DFT results

Formula, Space group, Case, Theory, Remark, Vacuum work function [eV]
Y5AuCu4, P4/mmm, "(101) surface, 10.2 Å film", N12, -, 3.20
Zr3Ir, #121, "(101) facet, 12.5 Å film", hybrid DFT (HSE06), -, 3.80
Hf3S4Se2, -, "yttrium at the hafnium position (Y_Hf) in a sheet, 1 in 12", DFT (PBEsol), doubtful, 6.26
Ta6W5Ru, #71, "(001) facet, 20.3 Å film", DFT (PBEsol), -, 4.85
FeNi5Ga2, #139, "(100) facet, 9.2 Å film", DFT (PBEsol), -, 4.76
LaYAgZn, P4mm, "(110) surface, 7.7 Å film", hybrid DFT (HSE06), -, 3.18
Fe2PtNi, #166, "(11-20) facet, 3.9 Å film", hybrid DFT (HSE06), -, 4.46
KPtF6, -, "(11-20) film, about 7 Å thick, with Cl for the outermost F", hybrid DFT (HSE06), doubtful: this k-mesh is coarse for a metal, 7.61
TaRh2, -, "slab cut parallel to the (001) plane, about 12 Å thick", DFT (PBEsol), -, 4.18
SrIn5, #191, "(10-10) facet, 9.0 Å film", DFT (r2SCAN), -, 3.86
CoNiCu, P4/nmm, "(100) surface, 6.2 Å film", DFT (LDA), -, 4.44
Ta5Mo, #12, "(100) facet, 4.9 Å film", MVS, -, 3.58
NiFe, I41/amd, "(101) surface, 12.5 Å film", DFT (r2SCAN), -, 4.37
NbW3Mo8, Cmmm, "(010) surface, 14.1 Å film", hybrid DFT (HSE06), -, 4.06
NiB, #141, "(110) facet, 4.1 Å film", DFT (r2SCAN), -, 5.34
Ru2CoNi2Al5, #99, "(110) facet, 6.2 Å film", HSEsol, -, 4.95